Formula  Space group  System  Method  Remark  Result
TiZr2GeO8  No. 82  substitutional gallium on the germanium site, 1 in 4  r²SCAN+rVV10  -  net magnetic moment of the simulation cell (spin only) 1 μ_B; maximum spin magnetic moment on a single atom 0.093 μ_B
(010) SrPS4 surface  No. 2  12.7 Å film  r2SCAN meta-GGA  -  ionization energy 6.70 eV
(001) Sn2PdLa8 surface  No. 12  12.9 Å film  HSE06 hybrid DFT  -  DOS within ~0.2 eV of E_F 0.780 states/eV per atom
(100) CuNiCo2 surface  No. 119  5.3 Å film  HSE12s  -  DOS within ~0.2 eV of E_F 0.281 states/eV per atom; maximum spin magnetic moment on a single atom 2.332 μ_B
Rh2Ta  No. 194  -  HSE06 hybrid DFT  -  DOS within ~0.4 eV of E_F 0.605 states/eV per atom
HfZrCS  R3m  (11-20) surface, 5.0 Å film  r²SCAN+rVV10  -  WF 3.53 eV
Co2Ge  Pnma  (100) surface, 9.9 Å film  HSE06 hybrid DFT  -  WF 4.51 eV
(010) NiPt5Ge4 surface  No. 38  5.2 Å film  DFT (PBEsol)  -  WF 5.14 eV
NiCu3Al  R3m  (11-20) surface, 9.1 Å film  DFT (PBEsol)  -  DOS within ~0.2 eV of E_F 0.586 states/eV per atom; maximum spin magnetic moment on a single atom 0.275 μ_B
Ni3HfGe2  No. 194  -  DFT (PBEsol)  -  DOS within ~0.4 eV of E_F 0.576 states/eV per atom
Cd2Mg2STe3  No. 8  -  HISS  -  calculated E_gap 2.40 eV
WB4  P63/mmc  (10-10) surface, 5.1 Å film  r²SCAN+SOC  doubtful: it includes the strain energy of another functional's geometry  surface formation energy 2.78 J m⁻²